* titanium disilicide (TiSi2) in Fddd, C54-type structure, setting with b < a < c, [101] tensile loading, remaining stresses relaxed to zero: RPBE true tensile stress at 1% strain 1.95 GPa, true tensile stress at 2.5% strain 4.80 GPa, true tensile stress at 5% strain 9.29 GPa, true tensile stress at 7.5% strain 13.4 GPa, true tensile stress at 10% strain 16.7 GPa, true tensile stress at 12.5% strain 19.0 GPa
* ruthenium monoaluminide (RuAl) in Pm-3m, [111] tensile deformation with full transverse and shear relaxation: r2SCAN (remark: run without spin, though a magnetic state lies lower at the highest stress; past the first instability in r2SCAN) true tensile stress at 15% strain 24.3 GPa, true tensile stress at 17.5% strain 24.7 GPa, true tensile stress at 20% strain 24.5 GPa, true tensile stress at 22.5% strain 24.3 GPa, true tensile stress at 25% strain 24.4 GPa, true tensile stress at 27.5% strain 24.3 GPa
* aluminium (Al) in Fm-3m, [210] tensile deformation with full transverse and shear relaxation: r2SCAN true tensile stress at 15% strain 6.93 GPa, true tensile stress at 17.5% strain 6.44 GPa
* titanium monoaluminide (TiAl) in P4/mmm, L10 structure, in tension along [001], other stresses relaxed: PBEsol (remark: past the first instability in r2SCAN) true tensile stress at 20% strain 22.6 GPa, true tensile stress at 22.5% strain 24.8 GPa, true tensile stress at 25% strain 26.5 GPa, true tensile stress at 27.5% strain 27.8 GPa, true tensile stress at 30% strain 28.8 GPa, true tensile stress at 32.5% strain 29.5 GPa